Calculated properties

MoReS₃Se [#156], under an applied pressure of 2 GPa by rev-vdW-DF2 -> DOS spin polarization near EF 10.10 %, max. atomic spin moment ms 0.290 μB
CrSi [P213] by DFT-LDA -> electronic density of states near the Fermi level (within about 0.2 eV) 1.053 states/eV per atom